crystal, space group, system, method, result
Hf2S3, Cc, "(33-1) surface, ending in Hf2S3 over Hf2S3", r2SCAN, mean surface energy 1.10 J/m²; mean tensile surface stress averaged over directions -0.2 N/m
Y4Ge3(211) slab, "I-43d, #220", "Y-terminated, with Y and Ge beneath and, on the other side, Y-terminated, with Ge beneath", r2SCAN, mean surface energy 1.31 J/m²; mean tensile surface stress averaged over directions 0.7 N/m
Al5Zn3(100) slab, "P4/mmm, #123", "terminated by Al (out of Zn2Al2), with 2 Al (out of ZnAl3), ZnAl2 (out of Zn2Al2) and ZnAl3 beneath and, on the other side, terminated by Zn (out of Zn2Al2), with ZnAl (out of ZnAl3), Zn2Al (out of Zn2Al2) and ZnAl3 beneath", r2SCAN, mean surface energy 0.97 J/m²; mean tensile surface stress averaged over directions 1.7 N/m
Zn4Ca2Sr(011) slab, "Immm, #71", "Zn-terminated, with Sr beneath and, on the other side, Ca-terminated, with Zn beneath", r2SCAN, mean surface energy 0.86 J/m²; mean tensile surface stress averaged over directions -0.3 N/m
ullmannite-type IrSbS(111) slab, -, "terminated by 3 Sb, with S beneath and, on the other side, terminated by 3 S, with Sb beneath", r2SCAN, mean surface energy 1.71 J/m²; mean tensile surface stress averaged over directions 1.1 N/m
SrV2O10As2(011) slab, "P212121, #19", "terminated by O3As (out of O5As), with O, As (out of OAs2) and O beneath and, on the other side, terminated by OAs (out of OAs2), with 2 O (out of O5As) and OAs beneath", r2SCAN+U, mean surface energy 0.83 J/m²; empty surface states below conduction bottom 0.36 eV; mean tensile surface stress averaged over directions 0.3 N/m
Ag3Pt(110) slab, "Pm-3m, #221", "PtAg-terminated, with 2 Ag beneath and, on the other side, terminated by 2 Ag, with PtAg beneath", r2SCAN, mean surface energy 1.31 J/m²; mean tensile surface stress averaged over directions 1.2 N/m
zinc-blende magnesium telluride(210) slab, -, "terminated by half a plane of Mg, with Te beneath", r2SCAN+rVV10, mean surface energy 0.62 J/m²; filled surface states above valence top 0.39 eV; mean tensile surface stress averaged over directions 0.5 N/m
ThCr2Si2-type Ni2PrAs2(001) slab, -, "Pr-terminated, with As beneath and, on the other side, As-terminated, with 2 Ni beneath", r2SCAN, mean surface energy 1.12 J/m²; mean tensile surface stress averaged over directions 0.7 N/m
antiperovskite Ce3AlN, Pm-3m, "(110) surface, ending in CeAlN over 2 Ce and, on the other side, ending in 2 Ce over CeAlN", r2SCAN, mean surface energy 1.27 J/m²; mean tensile surface stress averaged over directions 1.3 N/m
Cr2DySi2(101) slab, "I4/mmm, #139", "Dy-terminated, with Cr beneath and, on the other side, Cr-terminated, with Si beneath", r2SCAN, mean surface energy 2.01 J/m²; mean tensile surface stress averaged over directions -0.1 N/m
Nb4CoS8(0001) slab, "P63/mmc, #194", "Co-terminated, with 4 S beneath and, on the other side, terminated by 4 S, with 4 Nb beneath", r2SCAN, mean surface energy 0.49 J/m²; mean tensile surface stress averaged over directions -0.2 N/m